Simulation summary

crystal & space group & case & functional & maximum local spin moment [Bohr magnetons] \\
\hline
(001)-oriented Ni$_{4}$Co$_{4}$Fe surface & I4/mmm & 3.5 Å thin film & PBEsol & 2.882 \\
(10$\bar{1}$0)-oriented Co$_{2}$CdF$_{6}$ surface & P$\bar{3}$1m & 13.4 Å thin film & r2SCAN+rVV10 & 2.699 \\